Calculated properties

When PdCu2Zn2 (space group R-3m) is calculated with r2SCAN+SOC, the electronic density of states near the Fermi level (within about 0.2 eV) is 0.231 states/eV per atom.

When Li3In (space group I4/mmm) (on the lattice of Pd3In) is calculated with WC, the electronic density of states near the Fermi level (within about 0.2 eV) is 0.363 states/eV per atom and the Fermi velocity averaged over the Fermi surface is 8.555 10⁵ m/s.

We ran LAK on TiMoN (space group I4_1md) (uniaxial strain ∥ [110]: +2%) and found that its electronic density of states near the Fermi level (within about 0.2 eV) is 0.684 states/eV per atom.

We ran LDA on Y4Ag3Zn (space group P4/mmm) and found that its electronic density of states near the Fermi level (within about 0.2 eV) is 0.746 states/eV per atom.

We ran optB88-vdW on Mg4IrPtAl2 (space group P-6m2) (under an applied pressure of 6 GPa) and found that its electronic density of states near the Fermi level (within about 0.2 eV) is 0.438 states/eV per atom.

When Mg4In4Ga (space group Cm) is calculated with OFR2, the electronic density of states near the Fermi level (within about 0.2 eV) is 0.408 states/eV per atom.

We ran rev-vdW-DF2 on TaTiPtSe6 (space group Cm) (at 1 GPa) (remark: doubtful: this method may have relaxed the cell to another structure than the given one) and found that its electronic density of states near the Fermi level (within about 0.2 eV) is 0.518 states/eV per atom.

We ran r2SCAN+rVV10 on CoNiCl6 (space group P-31m) (remark: doubtful: the average over energy may be far from the value at the Fermi level itself, and can even change the other way) and found that its electronic density of states near the Fermi level (within about 0.2 eV) is 0.463 states/eV per atom.

We ran OFR2 on AuSnBi (space group Cm) and found that its electronic density of states near the Fermi level (within about 0.2 eV) is 0.340 states/eV per atom and its Fermi velocity averaged over the Fermi surface is 7.331 10⁵ m/s.

We ran HISS+SOC on Pt2Pb5 (space group R-3m) (at the lattice parameters of Pt2Sn5) and found that its electronic density of states near the Fermi level (within about 0.2 eV) is 0.362 states/eV per atom.

We ran r2SCAN-L on BaCu2As2 (space group P4/nmm) (remark: doubtful) and found that its electronic density of states near the Fermi level (within about 0.2 eV) is 0.409 states/eV per atom.

When Sc3Ni (space group Cmcm) is calculated with GGA-PBEsol, the electronic density of states near the Fermi level (within about 0.2 eV) is 1.550 states/eV per atom.

When PbZrPI (space group R3m) is calculated with r²SCAN, the electronic density of states near the Fermi level (within about 0.2 eV) is 0.610 states/eV per atom and the Fermi velocity averaged over the Fermi surface is 2.437 10⁵ m/s.

We ran r²SCAN on Mn2W5 (space group C2/m) and found that its electronic density of states near the Fermi level (within about 0.2 eV) is 0.706 states/eV per atom, its spin polarization P close to the Fermi level is 39.20 % and its largest atomic spin magnetic moment is 2.684 μB.

When δ-AuSn (uniaxial strain ∥ [0001]: +1.5%) is calculated with GGA-PBEsol, the electronic density of states near the Fermi level (within about 0.2 eV) is 0.332 states/eV per atom, the Fermi velocity averaged over the Fermi surface is 11.53 10⁵ m/s and the uniaxial stress σ (positive in tension) is 1.881 GPa.

We ran r2SCAN+rVV10 on C11b Cr2Al (space group I4/mmm) (-1% uniaxial strain along [100]) and found that its electronic density of states near the Fermi level (within about 0.2 eV) is 0.778 states/eV per atom, its Fermi velocity averaged over the Fermi surface is 3.032 10⁵ m/s, its strain energy is 1.211 meV atom⁻¹ and its uniaxial stress σ (positive in tension) is -3.252 GPa.